Au₂BiSb (R3̄m, #166) was studied in r2SCAN+rVV10, where its 11 component of the elastic stiffness tensor in Voigt notation equals 124 GPa, its 12 component of the elastic stiffness tensor in Voigt notation equals 67.8 GPa, its 13 component of the elastic stiffness tensor in Voigt notation equals 89.0 GPa, its 33 component of the elastic stiffness tensor in Voigt notation equals 99.0 GPa, its 44 component of the elastic stiffness tensor in Voigt notation equals 48.8 GPa and its 14 component of the elastic stiffness tensor in Voigt notation equals 31.1 GPa.
CaPt₂Sn₄ (Pnma, #62) was studied in DFT (r2SCAN), where its Ca 3d partial density of states at the Fermi level per eV per Ca atom equals 0.22, its Pt 5d partial density of states at the Fermi level per eV per Pt atom equals 0.31, its Sn 5s partial density of states at the Fermi level per eV per Sn atom equals 0.16 and its Sn 5p partial density of states at the Fermi level per eV per Sn atom equals 0.31.
Cu₂Ni₅Rh (Immm, #71) was studied in DFT (r2SCAN), where its Ni 3d partial density of states at the Fermi level per eV per Ni atom equals 1.04, its Rh 4d partial density of states at the Fermi level per eV per Rh atom equals 1.09 and its Cu 3d partial density of states at the Fermi level per eV per Cu atom equals 0.30.
Within DFT (r2SCAN), MgPdSi (P2₁/c, #14) is found to have a 46 component of the elastic stiffness tensor in Voigt notation of 9.3 GPa.